Computed values

PBE gives SnGe3Si8 (Cm, no. 8) a volume per atom of 22.3 Å³/atom.

PBEsol gives a slab model of the (100) surface of ordered Mg0.8Zn0.2O (t_film ≈ 13 Å, surface ∥ parent {211}_cubic) an a of 2.990 Å, a b lattice parameter of 7.314 Å, an average nearest-neighbor distance of 2.000 Å and a thickness between the outermost atoms of 11.94 Å.

PBE gives C incorporated on the N sublattice (next to 6 Ti) in ordered Hf0.25Ti0.75N (P4/mmm, no. 123) (with 25% carbon) a density of states within about 0.4 eV of the Fermi energy of 0.345 states/eV per atom.

r2SCAN predicts that A-type scandium oxide has a ΔE_f of -3.75 eV per atom. Experimentally, Sc2O3 (Ia-3) has a formation enthalpy of -1870 kJ/mol, or -3.87 eV/atom.

PBE+D3 predicts that a neutral N vacancy defect in In4NPAs2 (P1, no. 1) (32-atom cell, μ_i = μ_i(pure element)) (remark: doubtful: it includes the strain energy of another functional's geometry) has a ΔE_f of 0.37 eV.

PBE gives the (11-20) face of InAg3 (P-6m2, no. 187) (t_film = 4.6 Å) an electron work function of 4.31 eV.

PET-OMAD-S (machine-learned potential) gives Ga6As5Sb (R3) a C44 of 29.19 GPa, a ν (Hill average) of 0.252 and an empirical Vickers hardness estimate of 5.334 GPa.

PBEsol gives the (11-20) face of Cd2PI (P3m1, no. 156) (t_film = 8.7 Å) a specific surface energy of 0.25 J m-2.

PBE gives In2PSb (P3m1) a lowest optical phonon frequency at Γ (imaginary shown as negative) of 35.32 cm-1.

PBEsol predicts that vanadium incorporated on the Sc sublattice in B1 scandium nitride (1 in every 16 substituted) has an energy of substitution of 1.94 eV.

PBE gives the (10-10) face of hexagonal rhodium monoboride (t_film = 11.6 Å) a density of states within about 0.2 eV of the Fermi energy of 0.195 states/eV per atom.

LDA gives N incorporated on the S sublattice (site 4 of 5) in ordered WS1.25Se0.75 (P3m1, no. 156) (1 in every 15 substituted) (remark: doubtful) a total spin magnetic moment of the cell of 0.001 μ_B and a maximum local spin moment of 0.000 μ_B.

PBEsol gives ScZrGa2Ge2 (Amm2) a volume per atom of 17.4 Å³/atom.

PW91 predicts that the (11-20) face of CuPt-ordered In0.5Ga0.5As (t_film = 8.3 Å) (remark: doubtful: it includes the strain energy of another functional's geometry) has a specific surface energy of 0.44 J m-2.

PBE predicts that I incorporated on the Se sublattice in CZTSe (I-42m, no. 121) (1 in every 20 substituted) (remark: doubtful) has a total spin magnetic moment of the cell of 0.237 μ_B and a maximum local spin moment of 0.025 μ_B.

rev-vdW-DF2 predicts that a 2D sheet of boron phosphide (P63/mmc, no. 194) (3L) (remark: without LO-TO splitting) has a highest Γ-point phonon frequency of 959 cm-1.